Simulation summary

| Compound | Symmetry | System | Method | Remark | me* [mₑ] | experiment |
|---|---|---|---|---|---|---|
| Sr2AlNbO6 | No. 12 | - | HSE06 | - | 0.90 | - |
| Zn2SiO4-V | - | (100)-plane biaxial strain: -3.6%, cell clamped out of plane | r2SCAN | - | 0.34 | - |
| C4H10N4Se2 | No. 2 | pressure: 4 GPa | r²SCAN+D3(BJ) | - | 1.88 | - |
| BaSrPb4O6 | No. 38 | - | TASK | - | 0.43 | - |
| C7H3IN4 | No. 4 | pressure: 1.5 GPa | LDA | doubtful | 5.00 | - |
| BAlN2 | No. 29 | (001) in-plane biaxial strain of +1.5% | PBEsol | - | 0.65 | - |
| Mo4S6TeSe | Pm | - | LDA | - | 0.60 | - |
| Zn4SeTe2S | No. 8 | - | GLLB-SC | - | 0.13 | - |
| 8H-ZnS | No. 186 | (11-20) in-plane biaxial strain of +1.2% | PBEsol | - | 0.17 | unstrained ZnS (hexagonal (C6v)): electron mass 0.28 m_e (single crystal) |
| N | No. 2 | pressure: 1 GPa | PBEsol+D3 | - | 1.19 | - |
| CsPbSb | No. 186 | - | r2SCAN | - | 0.28 | - |
| C13H16Ru | No. 19 | - | vdW-DF-cx | - | 4.45 | - |
| MgSn2O3 | No. 12 | (001) in-plane biaxial strain of -2% | HSE06+D3 | - | 0.64 | - |
| YLuTi2O7 | C2 | - | mBJ | doubtful | 4.16 | - |
| Pb2SeBr2 | R-3m | -2.4% uniaxial strain along [1-100] | LDA | - | 0.26 | - |
| γ-PdCl2 | - | - | rVV10 | - | 0.63 | - |
| SnSi5C6 | No. 146 | [0001] axis strained uniaxially by -1% | PBEsol | - | 0.38 | - |
| post-perovskite MgGeO3 | Cmcm | - | r2SCAN | - | 0.31 | - |
| SrGeTe2 | No. 123 | same cell size and shape as CaGeTe2 | TASK | - | 0.08 | - |
| brownmillerite Ba2In2O5 | - | (001) in-plane biaxial strain of +1% | PBEsol | - | 0.24 | - |
| C6H16Al2Cl4N2 | P-1 | - | GLLB-SC | - | 1.06 | - |
| La2YAlO6 | No. 148 | - | MS2 | - | 2.18 | - |
| WCl6 | No. 148 | - | LDA | doubtful | 1.19 | - |
| KLaSn2O6 | No. 123 | [100] axis strained uniaxially by +1.2% | vdW-DF-cx | - | 0.16 | - |
| SbF3 | P63/mmc | - | AM05 | - | 4.09 | - |
| Pb2Sn2HgS5 | Cm | +1.5% biaxial strain in the (001) plane, other dimensions held | HSE06 | - | 0.33 | - |
| K2AgBr7 | No. 139 | - | MS1 | - | 0.33 | - |
| CuBiTe3 | Cmc21 | - | HSE06 | doubtful | 0.31 | - |
| α-CF4 | No. 15 | pressure: 4 GPa | HSE06+D3 | - | 0.63 | - |
| MgCd2Cl6 | No. 12 | same cell size and shape as MgZn2Cl6 | r²SCAN+rVV10 | - | 0.41 | - |
| Sr4GeS5 | No. 87 | - | r2SCAN | doubtful | 0.29 | - |
| SrTl2MoWO8 | R3m | - | GAM | - | 2.34 | - |